Computed values

[r²SCAN+rVV10] Hg5N4 [C2/m]: Fermi-level DOS including spin-orbit effects = 0.013 per eV per atom
[DFT-r2SCAN] PtMn3Ti4 [Pmmm]: Fermi-level DOS including spin-orbit effects = 0.46 per eV per atom, cohesion energy calculated with SO coupling = 4.55 eV per atom
[DFT-r2SCAN] Y3PtAl5 [P-62m]: Fermi-level DOS including spin-orbit effects = 0.27 per eV per atom, cohesion energy calculated with SO coupling = 4.73 eV per atom
[DFT-r2SCAN] In6IrMg12 [R-3]: Fermi-level DOS including spin-orbit effects = 0.32 per eV per atom
[DFT-r2SCAN] IrRhHf2 [Cmcm]: Fermi-level DOS including spin-orbit effects = 0.33 per eV per atom, cohesion energy calculated with SO coupling = 6.91 eV per atom
[DFT-r2SCAN] SnInTi2 [P4/mmm]: Fermi-level DOS including spin-orbit effects = 0.47 per eV per atom
[r²SCAN+rVV10] V3TaSe8 [R-3m]: Fermi-level DOS including spin-orbit effects = 0.39 per eV per atom
[DFT-r2SCAN] Ta4BTe5 [C2/m]: Fermi-level DOS including spin-orbit effects = 0.28 per eV per atom
[DFT-r2SCAN] SnRhNi [P4/nmm]: Fermi-level DOS including spin-orbit effects = 0.76 per eV per atom
[r²SCAN+rVV10] BiSc5Sb4 [Immm]: Fermi-level DOS including spin-orbit effects = 0.15 per eV per atom
[r²SCAN+rVV10] BiSn4 [R-3m]: Fermi-level DOS including spin-orbit effects = 0.55 per eV per atom
[DFT-r2SCAN] La2RhSn4 [Amm2]: Fermi-level DOS including spin-orbit effects = 0.52 per eV per atom
[r²SCAN+rVV10] Bi3Pt [Im-3]: Fermi-level DOS including spin-orbit effects = 0.59 per eV per atom
[DFT-r2SCAN] Sn8IrSr2 [P4/mmm]: Fermi-level DOS including spin-orbit effects = 0.25 per eV per atom
[r²SCAN+rVV10] La8Sb3Te4S [R-3m]: Fermi-level DOS including spin-orbit effects = 0.47 per eV per atom
[DFT-r2SCAN] Pd4BBi [C2/c]: Fermi-level DOS including spin-orbit effects = 0.32 per eV per atom